When a Zn atom (bonded to 4 O at 1.89 to 2.06 Å) in low-density a-InGaZnO4 (ρ = 4.75 g/cm³) (quenched structure 5, no defects) is calculated with LAK on r2SCAN geometries (remark: such values missed their lab check; a learned potential made the glass), the ⁶⁷Zn C_Q is 26.1 MHz. We ran r2SCAN+rVV10 on EtSH adsorbed on hydroxylated monoclinic HfO2(-111), with 2.3 terminal OH and 2.3 bridging OH per nm² (molecular adsorption, coverage 0.76 nm⁻²) (remark: not checked against measurements) and found that its E_slab+ads − E_slab − E_ads,free is -1.12 eV. When the elementary step C6H6* + O* → cyclo-CCHCHCHCHCH* + OH* over Rh(111) is calculated with rev-vdW-DF2 (remark: this method missed its lab check), the E_act vs. separately adsorbed reactants is 1.74 eV. When a C atom (bonded to O and W; one of 4 alike) of intact adsorbed W(CO)6 on bare NiAl (110) substrate (θ = 1.08 nm⁻²) is calculated with r2SCAN+rVV10 (remark: at best metastable, as a reacted form is lower), the bond length d(C-O) is 1.15 Å, the bond length d(C-W) is 2.06 Å and the height h above the top non-H atom of the adsorbate-free slab is 2.8 Å. When the gas-phase dissociative ionization e⁻ + GeMe(OH) → Ge(OH) + CH3⁺ + 2 e⁻ is calculated with CCSD(T)//ωB97X-D3(BJ) (remark: not checked against measurements), the thermochemical threshold Eth(0 K) is 12.60 eV. We ran DFT-r2SCAN on Ca substituting for Mo at the (112) coherent twin boundary in molybdenum (space group Im-3m) (remark: not checked against measurements) and found that its E_seg at the site nearest the fault plane, negative for binding is -0.130 eV and its ΔE_seg (most favorable site near the fault, negative = segregation favored) is -0.210 eV. We ran r2SCAN-D4//ωB97X-D3(BJ) on the gas-phase ion-pair formation e⁻ + NHtBu → tBu⁺ + NH⁻ + e⁻ (parent molecule: tert-butylaminyl radical) (remark: not checked against measurements) and found that its thermochemical threshold Eth(0 K) is 9.59 eV. When vacancy-compensated Ga-doped Pca2₁ Hf0.5Zr0.5O2, Ga on 6.25% of cation sites and vacancies on 1.56% of O sites ((001) layer strained biaxially by -1%, random alloy modelled by a single Hf15Zr15Ga2O63 SQS, no domain walls, long axis as 1 and polarization direction as 3, fluorite taken as the nonpolar reference) is calculated with r2SCAN+rVV10, the frozen-ion piezoelectric constant e33 is 0.60 C/m2, the internal-strain contribution to the piezoelectric constant e33 is -1.46 C/m2 and the clamped-ion component C33 of the elastic tensor is 454 GPa. We ran DFT-r2SCAN on an O vacancy holding one H in amorphous In-Ga oxide (In:Ga = 1:5) (charge -1, with H bonded to Ga at 1.54 Å, Ga at 2.02 Å, and 2.39 Å from the nearest O) (remark: a learned potential made the glass; this method's wavenumbers just missed their lab check) and found that its ω_max of H (harmonic) is 1984 cm^-1 and its Bader charge on H is -0.44 e. We ran HSE06 on r2SCAN+rVV10 geometries on La-doped, O-deficient tetragonal Hf0.5Zr0.5O2 (P42/nmc) with La on 6.25% of cation sites and compensating vacancies on 1.56% of O sites (coherent with the (111) plane of the polar phase at 0% biaxial strain, in its own most stable orientation, one SQS supercell (Hf15Zr15La2O63)) (remark: not checked against measurements; the tetragonal cell is distorted, and is tetragonal only on average) and found that its computed Eg (counting any defect levels) is 5.60 eV. When interstitial Au diffusion in zinc-blende SiGe (an ordered alloy, path: the lowest for long-range travel, charge -1) is calculated with DFT-r2SCAN (remark: a rival form or path lies close; not checked against measurements), the migration energy Em at ΔV/V0 = -1.5% (hydrostatic) is 0.666 eV, the migration energy Em at ΔV/V0 = +1.5% (hydrostatic) is 0.657 eV, the lowest migration barrier over all orientations under -2% biaxial strain in the (001) plane is 0.617 eV and the migration energy at -1% strain under uniaxial stress along [110], most favorable orientation is 0.642 eV. When an O dangling bond (backed by one Hf) with F in place of the O near the interface of amorphous HfO2 on monolayer WSe2 (distance from interface 1 into the amorphous HfO2: 1.3 Å) is calculated with r2SCAN+rVV10 (remark: one site in one model; not checked against measurements), the passivation reaction energy (negative if exothermic) exchanging atoms with F2 molecules and O2 molecules (Fermi level at mid-gap of monolayer WSe2) is -2.76 eV. We ran r2SCAN+rVV10 on the reaction O-H* + HfCl4 → O-HfCl3* + HCl (first ligand exchange) on α-Al2O3(0001), hydroxylated, 15.3 bridging OH groups/nm² (1.37 nm² supercell) (remark: this method missed its lab check on barriers) and found that its energy barrier measured from the adsorbed state is 1.09 eV and its ETS relative to separated reactants is -1.57 eV. When the reaction O-H* + Hf(OEt)4 → O-Hf(OEt)3* + EtOH (first ligand exchange) on α-cristobalite SiO2(101) with 4.9 single silanols per nm² (1.63 nm² cell) is calculated with r2SCAN+rVV10, the product-state bond length of the newly formed Hf–O bond is 1.98 Å. We ran LAK on r2SCAN geometries on an In atom (bonded to 5 O; to 6 O without the defect; 2.44 Å from the defect) at an O vacancy (charge +2; the missing O was bonded to 2 In and 1 Zn; nearest metals Zn at 2.0 Å, In at 2.4 Å, In at 2.6 Å, In at 3.1 Å and Zn at 3.1 Å) in amorphous mixed oxide of indium, gallium and zinc in the atomic proportions 4:2:3 (remark: such values missed their lab check, which had only other elements; a learned potential made the glass) and found that its quadrupole coupling constant C_Q of ¹¹⁵In is -117 MHz. We ran CCSD(T)//PBE0-D3(BJ) on the gas-phase reaction BPh3 → BPh2 + Ph (remark: not checked against measurements) and found that its reaction enthalpy for bond cleavage at 298 K is 490.4 kJ mol⁻¹. When epitaxial Os strained to the in-plane lattice of Pd(100) is calculated with DFT-PBEsol (remark: the same calculation in r2SCAN+rVV10 missed its lab check on wetting), the energy change per atom on transferring metal from its unstrained bulk to monolayer 1 (negative when it wets) is 1.49 eV, the differential formation energy per atom of monolayer 2 (reference: unstrained bulk metal) is -0.26 eV, the differential formation energy per atom of monolayer 3 (reference: unstrained bulk metal) is 0.40 eV, the surface energy change Δγ at 1 ML, with the film metal referenced to its bulk is 3.18 J m⁻², the binding energy per atom of the first monolayer relative to free atoms (positive = bound) is 7.97 eV and the burial energy per atom of the first monolayer, below the substrate's top layer is -1.04 eV. When the isolated neutral He–S diatomic system (lowest-lying state found, unrestricted orbitals) is calculated with scalar-relativistic r2SCAN, the net number of unpaired electrons at 1.2 Å is 0.00, the net number of unpaired electrons at 1.3 Å is 0.00, the net number of unpaired electrons at 1.4 Å is 0.00, the net number of unpaired electrons at 1.5 Å is 0.00, the net number of unpaired electrons at 1.6 Å is 0.00 and the net number of unpaired electrons at 1.8 Å is 2. When an O atom (bonded to C; one of 2 alike) of intact adsorbed Mo(CO)6 on uncovered, distorted (100) face of TaN in its cubic phase (θ = 0.65 nm⁻²) is calculated with PBEsol ΔSCF on r2SCAN+rVV10 geometries (remark: its lab check passed, but had no case like this; the thin slab distorts; the surface is metastable, as it has a lower form; the slab is probably too thin, so it may be 0.4 eV off; a charge-transfer final state, so the main line may lie higher), the O 1s BE (vs. EF, one-point calibration to experiment) is 532.90 eV. We ran ωB97M-V//ωB97X-D3(BJ) on gaseous SF4Br (name: bromotetrafluorosulfur) (remark: not checked against measurements; a species has a lower, rearranged form; the neutral has a lower form) and found that its ionisation energy (vertical) is 10.90 eV, its ionization energy (adiabatic, cation in loosely held pieces) is 8.41 eV, its EA (vertical) is 2.55 eV and its EA (adiabatic) is 4.90 eV. When Ga8Cu3Lu3 (space group Immm) (r2SCAN-optimized geometry with lattice parameters a < b < c) is calculated with PBEsol + Boltzmann transport with a constant mean free path (remark: the same calculation in r2SCAN missed its lab check; the mean Hall coefficient's sign depends on the scattering that is assumed), the ordinary low-field Hall coefficient RH for B ∥ a at 295 K (negative for electrons) is -1.99 ×10⁻¹⁰ m³/C, the ordinary Hall effect (OHE) coefficient in a weak b-axis magnetic field at 295 K (negative for electrons) is -3.45 ×10⁻¹⁰ m³/C, the low-field ordinary Hall coefficient RH at 295 K for B ∥ c is 1.65 ×10⁻¹⁰ m³/C and the orientation-averaged normal Hall coefficient at 295 K (low field, negative for n-type conduction) is -1.26 ×10⁻¹⁰ m³/C. We ran rev-vdW-DF2//r2SCAN+rVV10 on Hf(NEtMe)4 adsorbed on a free sheet of graphene (molecular adsorption, coverage 0.77 nm⁻²) (remark: not checked against measurements) and found that its E_slab+ads − E_slab − E_ads,free is -0.79 eV. We ran transition-state theory on r2SCAN+rVV10 on the reaction SiMe3(NMe2) → C5H14NSi* + H* (by C-H scission; SiMe3(NMe2) = (dimethylamino)trimethylsilane) on amorphous RuO2 film on Ru(0001) bearing 3.8 OH/nm² (model of the native oxide on Ru) (10 Pa gas pressure, 1.57 nm² cell) (remark: this method missed its lab check on sticking probabilities; includes a change of the surface's moments; includes a rearrangement of the surface; one patch of a glass that a learned potential made; with estimated vibrations) and found that its lg(A/s⁻¹) for the forward reaction of the adsorbed reactant, T = 250 °C is 14.9 and its lg(k/s⁻¹) for the reaction starting from the adsorbed state, 250 °C is 2.1. When the removal of one surface atom as YCl3(g) on (111) surface of cubic bixbyite Y2O3, initially clean, after substitution of 2 Cl for each of 6.2 O atoms per nm² (1.94 nm² supercell) is calculated with RPBE//r2SCAN+rVV10 (remark: not checked against measurements; a rebuilt layer, which a real surface needn't reach; an upper bound), the energy of removal at the most favourable site found, using surface ligands where any are needed is 1.66 eV.